DFT results

hydroxylated MgO(111), with 13.1 bridging OH per nm², reaction O-H* + Hf(NMe2)4 → O-Hf(NMe2)3* + HNMe2 (first ligand exchange), 0.91 nm² cell; r2SCAN+rVV10 (remark: not checked against measurements; includes a rearrangement after desorption); desorption energy of the gaseous product: 0.01 eV
the gas-phase ion-pair formation e⁻ + ZnCl(dmp) → ZnCl⁻ + dmp⁺ (rearranged) + e⁻, dmp: 3-dimethylaminopropyl; r2SCAN-D4//ωB97X-D3(BJ) (remark: not checked against measurements); thermochemical threshold energy at 0 K: 6.47 eV
zinc-blende indium arsenide [No. 216], Sn dopant on an As site, in the growth that favours it most, with chemical potentials relative to the elements of 0 eV for Sn and -0.72 eV for As; r2SCAN+rVV10 with HSE06 band edges (remark: not checked against measurements); formation energy with Fermi level at valence band top (charge 0): 1.01 eV; formation energy with Fermi level at valence band top (charge -1): 1.42 eV; formation energy with Fermi level in mid gap: 1.01 eV
o-hafnium oxide [No. 29], Hf monovacancy, net spin 0 μB at charge 0 and 1 μB at charge -1; DFT (r2SCAN) (remark: the same atoms are lower as another defect; this method missed its lab check); transition level above valence band (0/-1): 0.70 eV; transition level below conduction band (0/-1): 4.24 eV
methylated amorphous SiO2 (a model of SiOCH), with 2.8 Si-CH3 and 1.4 OH per nm², carrying the product of O-H* + Ru(EtCp)2 → O-Ru(EtCp)* + EtCpH, reaction Ru(EtCp)* + H2 → RuH* + EtCpH, 1.45 nm² cell; r2SCAN+rVV10 (remark: not checked against measurements; one patch of a glass that a learned potential made; the precursor's own reaction is doubtful; the slab may have a lower form); reaction energy (from the separated reactants to the adsorbed products): 1.27 eV; reaction energy (from the separated reactants to the separated products): 3.14 eV; reaction energy (from the separated reactants to the separated products, with the surface annealed): 3.03 eV; desorption energy of the gaseous product: 1.87 eV
I⁻ production by DEA to gas-phase AlH2I with AlH2 as the neutral fragment; CCSD(T)//ωB97X-D3(BJ) (remark: not checked against measurements); thermochemical threshold energy at 0 K: 0.65 eV
a-InGaZnO4 cooled at a rate of 3 × 10¹² K/s, O atom (bonded to 3 In and 1 Zn; 3.22 Å from the defect) at interstitial H (charge +1; as a hydroxyl; nearest metals Ga at 2.5 Å, Ga at 2.5 Å, In at 2.7 Å, In at 2.7 Å and In at 3.0 Å); DFT (r2SCAN) (remark: not checked against measurements; a learned potential made the glass; without the cell's charged background, about 0.2 eV higher per unit of positive charge; with the core hole its sign may differ); initial-state O 1s binding-energy shift (relative to its element's mean in the defect-free film): 0.50 eV; initial-state O 1s binding-energy shift (relative to the same atom without the defect): 0.05 eV
the reaction CH2C(O)CHC(CH2)O* → CH2C(O)CHC(CH)O* + H* on Ru(0001); rev-vdW-DF2 (remark: this method missed its lab check); activation barrier from the adsorbed reactant: 0.96 eV
star-C4 adsorbed on Si-terminated TaSi2(10-12), star-C4: three bare carbon atoms around a fourth; rev-vdW-DF2; net Bader charge on the adsorbate: -4.57 e; work function change on adsorption (one adsorbate per 1.53 nm²): -0.01 eV; highest harmonic wavenumber of the adsorbate: 1226 cm-1
gaseous (bis(trimethylsilyl)amido)diethylindium (InEt2(hmds)), C atom (bonded to 3 H and Si; C-Si 1.89 Å; one of 2 alike), isolated molecule; r2SCAN+rVV10; shortest bond length C-H: 1.09 Å; longest bond length C-H: 1.10 Å
halite-type AlN with ytterbium replacing 4.17% of the host cations, stress-free, one quasi-random Al46Yb2N48 cell; DFT (LDA) (remark: the same calculation in r2SCAN+rVV10 missed its lab check); energy relative to the wurtzite phase: 209.7 meV per formula unit
Rh [Fm-3m], He migration by the interstitial mechanism; DFT (r2SCAN) (remark: not checked against measurements); migration barrier for diffusion in three dimensions (without zero-point energy): 0.15 eV; migration barrier for diffusion in three dimensions (with zero-point energy): 0.11 eV